Simulation summary

| crystal | space group | method | remark | result | lab value |
|---|---|---|---|---|---|
| Br1 Cs2 I3 Sn1 | No. 71 | r2SCAN | - | a 5.851 Å; unit cell dimension b 6.187 Å; lattice constant c 19.39 Å | - |
| Au1 Mn3 N1 | No. 221 | r2SCAN | not the ground state | a 4.019 Å | a = 4.024 Å (Mn4N type, 298 K) |